Formula; Symmetry; System; Theory; Remark; Result
OsAl; Pm-3m; Cd on Os's site, rich limits set by the pure elements or spontaneous vacancies, ignoring other compounds; r2SCAN; not checked against measurements; "solution energy of Cd under Os-rich conditions, relative to bulk Cd 1.05 eV; solution energy of Cd under Al-rich conditions, relative to bulk Cd 0.16 eV"
polar orthorhombic HfO2 (space group Pca2_1) with compensating V_O on 3.12% of O sites and La on 12.5% of cation sites, the dopants filling adjacent cation planes normal to the b axis in turn; -; polarization flipped uniformly in a stress-free Hf28La4O62 cell, polar layers and nonpolar spacers trading roles; r²SCAN+rVV10; the band's highest image may be no saddle; "transition-state volume per cation 37.36 Å^3; calculated band gap (at the transition state) 3.8 eV"